Formula & Case & Functional & Remark & Result \\
\hline
gas-phase dissociative ionization e⁻ + Mg(OH)(OEt) → Mg(OEt)⁺ + OH + 2 e⁻ & - & B2GP-PLYP-D3(BJ)//ωB97X-D3(BJ) & not checked against measurements & 0 K thermochemical limit for the reaction 11.91 eV \\
amorphous In-Ga-Zn oxide (In:Ga:Zn = 1:3:6) & O atom (bonded to 1 Ga and 3 Zn; 3.95 Å from the defect) at interstitial H (charge +1; as a hydroxyl; nearest metals Zn at 2.5 Å, Zn at 2.7 Å, In at 2.7 Å, Zn at 2.7 Å and Ga at 2.8 Å) & LAK on r2SCAN geometries & such values missed their lab check; a learned potential made the glass; includes a lasting rearrangement of the glass & ¹⁷O QCC (C_Q) -3.28 MHz \\
exit-channel complex of the gas-phase WF₆ + Al(CH₃)₂Cl → WClF₅ + Al(CH₃)₂F ligand exchange & singlet spin state & ωB97M-V//ωB97X-D3(BJ) & not checked against measurements & relative enthalpy at 298 K (vs. separated reactants) -35.8 kJ mol⁻¹ \\
m-ZrO₂ (111) slab in vacuum (P21/c, 5 cation layers) & 2 H₂O(ads) per side per cell, cell area 49 Å² & one-shot HSE06 on r2SCAN+rVV10 orbitals and geometries & this method missed its lab check; sensitive to the arrangement of H; the k-mesh can miss a band edge & ionisation energy from the bulk band edge (mean of both faces) 7.59 eV \\